Computed values

reaction Hf(NH3)CpCl3* → HfCpCl3* + NH3* on Hf/N-terminated HfN(100) by rev-vdW-DF2 (remark: this method puts whole depositions too far uphill; an adsorbate's ring lies on the surface, and has nearly left its metal) -> reaction energy (each species adsorbed separately) -0.07 eV